DFT (r2SCAN) predicts that the (100) face of BaCuScSe₃ (Cmcm) (terminated by BaCuScSe₃ over BaCuScSe₃, from the bulk band edges) has an IP of 4.08 eV.
hybrid DFT (HSE06) predicts that the C_{Si}–P_{Ge} pair in zinc-blende Si₀.₅Ge₀.₅ (F4̄3m) (an ordered alloy) (remark: C_Si–P_Ge(+1) can rearrange into a lower defect) has a total magnetic moment in charge state +1 of 0 μB.
r2SCAN with HSE06 band edges gives a Li_{Mg} center in dolomite C₂CaMgO₆ (R3̄) (remark: further charges may be stable) an emission FWHM at 300 K for electron capture in charge state 0 of 0.86 eV.
DFT (r2SCAN) gives the (110) face of DyMn₁₂ (I4̄m2) (terminated by DyMn₂ over 2 Mn) a WF of 3.53 eV.